DFT-r2SCAN gives La$_3$Pd$_4$Pt$_2$Si$_6$ (P4mm) an electron occupation of the 5d subshell per platinum atom of 8.9, a platinum 5d band centre (filled states only, Fermi level at zero) of -4.44 eV, an electron occupation of the 3p subshell per silicon atom of 2.8 and a silicon 3p band centre (filled states only, Fermi level at zero) of -3.46 eV.
DFT-r2SCAN predicts that AgAlSi$_3$O$_8$ (P-1) has an electron occupation of the 2p subshell per oxygen atom of 5.2 and an O 2p-band center vs. VBM (occupied states) of -3.85 eV.
DFT-r2SCAN predicts that LaPd4CuIn2 (R-3m) has an electron occupation of the 5d subshell per lanthanum atom of 1.9, a lanthanum 5d band centre (filled states only, Fermi level at zero) of -2.10 eV, an electron occupation of the 4f subshell per lanthanum atom of 0.2, a lanthanum 4f band centre (filled states only, Fermi level at zero) of -1.86 eV, an electron occupation of the 4d subshell per palladium atom of 9.4 and a palladium 4d band centre (filled states only, Fermi level at zero) of -3.12 eV.
DFT-r2SCAN predicts that AgS$_2$ (Cc) has an electron occupation of the 4d subshell per silver atom of 9.8, an Ag 4d-band center vs. VBM (occupied states) of -3.11 eV, an electron occupation of the 3p subshell per sulfur atom of 4.3 and a S 3p-band center vs. VBM (occupied states) of -3.65 eV.
DFT-r2SCAN predicts that CaPd$_4$Cu$_2$ (I4/mmm) has an electron occupation of the 4d subshell per palladium atom of 9.5, a palladium 4d band centre (filled states only, Fermi level at zero) of -2.50 eV, an electron occupation of the 3d subshell per copper atom of 9.8 and a copper 3d band centre (filled states only, Fermi level at zero) of -2.28 eV.
DFT-r2SCAN gives Pd$_3$Sn$_2$Ge (P2$_1$/m) an electron occupation of the 4d subshell per palladium atom of 9.3, a palladium 4d band centre (filled states only, Fermi level at zero) of -3.59 eV, an electron occupation of the 5s subshell per tin atom of 1.5, a tin 5s band centre (filled states only, Fermi level at zero) of -7.43 eV, an electron occupation of the 5p subshell per tin atom of 2.5 and a tin 5p band centre (filled states only, Fermi level at zero) of -3.48 eV.
DFT-r2SCAN predicts that Pb2MnNpS5 (Cmc21) has an electron occupation of the 6s subshell per lead atom of 1.9, a Pb 6s-band center vs. VBM (occupied states) of -6.99 eV, an electron occupation of the 6p subshell per lead atom of 1.4, an electron occupation of the 3d subshell per manganese atom of 5.3, a Mn 3d-band center vs. VBM (occupied states) of -2.39 eV and an electron occupation of the 6d subshell per neptunium atom of 2.3.
r2SCAN+rVV10 predicts that RbNaZrTe3 (C2/c) has an electron occupation of the 4p subshell per rubidium atom of 6.0, a Rb 4p-band center vs. VBM (occupied states) of -11.23 eV, an electron occupation of the 4d subshell per zirconium atom of 2.8, an electron occupation of the 5s subshell per tellurium atom of 1.8, a Te 5s-band center vs. VBM (occupied states) of -10.37 eV and an electron occupation of the 5p subshell per tellurium atom of 4.8.
DFT-r2SCAN gives CdAm$_6$Si$_2$S$_{14}$ (P3) an electron occupation of the 3p subshell per sulfur atom of 4.6 and a sulfur 3p band centre (filled states only, Fermi level at zero) of -2.66 eV.
DFT-r2SCAN predicts that LiAcPt$_2$Si$_2$ (P-3m1) has an electron occupation of the 6d subshell per actinium atom of 2.2, an actinium 6d band centre (filled states only, Fermi level at zero) of -2.82 eV, an electron occupation of the 5f subshell per actinium atom of 0.4, an actinium 5f band centre (filled states only, Fermi level at zero) of -3.03 eV, an electron occupation of the 5d subshell per platinum atom of 9.0 and a platinum 5d band centre (filled states only, Fermi level at zero) of -4.15 eV.
DFT-r2SCAN gives Pd8In2Te (P4/mmm) an electron occupation of the 4d subshell per palladium atom of 9.3, a palladium 4d band centre (filled states only, Fermi level at zero) of -2.80 eV, an electron occupation of the 5s subshell per indium atom of 1.1, an indium 5s band centre (filled states only, Fermi level at zero) of -6.00 eV, an electron occupation of the 5p subshell per indium atom of 1.9 and an indium 5p band centre (filled states only, Fermi level at zero) of -3.75 eV.
DFT-r2SCAN predicts that KInP$_2$S$_7$ (C2) has an electron occupation of the 3p subshell per sulfur atom of 4.6 and a S 3p-band center vs. VBM (occupied states) of -2.24 eV.